Computed values

| formula | system | theory | remark | transition level above valence band of amorphous InGaZnO4 (0/-1) [eV] | transition level below conduction band of amorphous InGaZnO4 (0/-1) [eV] | transition level above valence band of amorphous SiO2 (0/-1) [eV] | transition level below conduction band of amorphous SiO2 (0/-1) [eV] | transition level above valence band of amorphous InGaZnO4 (-1/-2) [eV] | transition level below conduction band of amorphous InGaZnO4 (-1/-2) [eV] |
|---|---|---|---|---|---|---|---|---|---|
| Zn on Si's site near the interface of amorphous SiO2 on amorphous InGaZnO4 | 1.0 Å into the amorphous SiO2 from interface 1, at a site bonded to 4 O | HSE06 | one site in one model; a metastable level; not converged with the cell's size; this method missed its lab check | 0.63 | 2.00 | 1.07 | 6.40 | 1.20 | 1.43 |